{"formula": "InGaZnO4 (amorphous, quench rate = 3 K/ps)", "case": "O atom (bonded to 2 In, 1 Ga and 1 Zn; 3.18 Å from the defect) at an O vacancy (charge 0; the missing O was bonded to 2 Ga and 1 Zn; nearest metals Zn at 1.4 Å, Ga at 1.6 Å, Ga at 2.6 Å, Ga at 3.2 Å and Zn at 3.5 Å)", "xc": "HSE06 on r2SCAN geometries", "remark": "such values missed their lab check; a learned potential made the glass; the sign means little, as η is near 1", "quadrupole coupling C_Q of ¹⁷O [MHz]": 3.12}